LaPd(010) surface in Cmcm, no. 63 was studied in RPBE, where its RPBE energy barrier for dissociative chemisorption of N2(g) equals 0.67 eV, its RPBE activation energy for N2* dissociation equals 0.91 eV, its ETS for N2 dissociation in RPBE equals 0.67 eV, its adsorption energy of intact N2 (RPBE) equals -0.24 eV and its dissociative chemisorption energy of N2 with fragments on neighbouring sites at the RPBE level equals -0.64 eV.

B4Ru5Y2(010) surface in Fmmm, no. 69 was studied in RPBE, where its RPBE energy barrier for dissociative chemisorption of N2(g) equals 0.00 eV, its RPBE activation energy for N2* dissociation equals 1.08 eV, its ETS for N2 dissociation in RPBE equals -0.13 eV, its adsorption energy of intact N2 (RPBE) equals -1.21 eV and its dissociative chemisorption energy of N2 with fragments on neighbouring sites at the RPBE level equals -1.66 eV.

Within RPBE, AlIr2Y2(11-1) surface in C2/c, no. 15 is found to have a RPBE energy barrier for dissociative chemisorption of N2(g) of 0.42 eV, a RPBE activation energy for N2* dissociation of 1.08 eV, an ETS for N2 dissociation in RPBE of 0.42 eV, an adsorption energy of intact N2 (RPBE) of -0.66 eV and a dissociative chemisorption energy of N2 with fragments on neighbouring sites at the RPBE level of -0.09 eV.

The (100) surface of YCoC2 in Amm2 was studied in RPBE (remark: on (100), nearest to C and Co), where its RPBE energy barrier for dissociative chemisorption of N2(g) equals 2.07 eV, its RPBE activation energy for N2* dissociation equals 2.71 eV, its ETS for N2 dissociation in RPBE equals 2.07 eV and its dissociative chemisorption energy of N2 with fragments on neighbouring sites at the RPBE level equals 1.05 eV.